DFT results

the study of a defect in HSE06 (with r²SCAN+rVV10's lattice and size correction) run on InAl2As3 (Cc), Hf on Al's site finished: ionisation energy of the Hf donor (E_CBM − E_D) from HSE06 = 0.38 eV, distance of the deepest charge transition level from the closer band edge, calculated with HSE06 = 0.38 eV